Computed values

| Formula | Space group | System | Theory | Volume [Å³ per atom] |
|---|---|---|---|---|
| W3TiSi5 | Cm | - | rev-vdW-DF2 | 14.1 |
| HfMoO5 (hafnium molybdenum oxide) | C2/m | uniaxial strain ∥ [100]: -0.8% | DFT (PBEsol) | 14.0 |
| SnSi2Ge3 | P3m1 | uniaxial strain ∥ [0001]: +0.5% | DFT-LDA | 23.0 |
| CdZnTe2 (cadmium zinc telluride) | P-4m2 | - | DFT (PBEsol) | 30.9 |